First-principles data

Task: estimate the DFT-PBEsol result for CaNiAgGe (P4/nmm).
Answer: density of states N(E) averaged over approximately EF ± 0.2 eV 0.623 states/eV per atom

Task: estimate the DFT-r2SCAN result for a Hg_Zn center in Sn2Zn2Ba3 (C2/m, monoclinic) (substitution level 1/8).
Answer: ΔE_sub -0.6 eV

Task: estimate the HISS result for a sheet of B7N4P3 (Cm) (2 layers).
Answer: theoretical band-gap energy 2.2 eV

Q: What does SevenNet-l3i5+D3(BJ) (machine-learned potential) give for CdMg2O3 (P2/m, monoclinic)?
A: The volume per atom is 11 Å³/atom.

Task: estimate the v2-sregTM result for Rh5V (010) (Cmmm, orthorhombic) (11.2 Å thick).
Answer: density of states N(E) averaged over approximately EF ± 0.2 eV 0.996 states/eV per atom

Q: What does DFT-PBEsol give for a Pb_In center in Al5InN5As (P3m1, trigonal) (substitution level 1/4)?
A: The ΔE_sub is 1.1 eV.

Q: What does WC give for NiScP (001) (Pnma, orthorhombic) (10.5 Å thick) (remark: doubtful)?
A: The electron work function is 2.4 eV.

Task: estimate the MS0 result for SnTaHf2S8 (P3m1, trigonal).
Answer: density of states N(E) averaged over approximately EF ± 0.4 eV 0.190 states/eV per atom